Wulff shape of cubic (fluorite, Fm-3m) CeO2, with water at a chemical potential of -1.0 eV from a free molecule's energy at 0 K, built from the faces (100), (110), (111) | r2SCAN+rVV10 (remark: not checked against measurements) | area share of the (111) faces: 64 % | area share of the (100) faces: 36 % | area share of the (110) faces: 0.0 %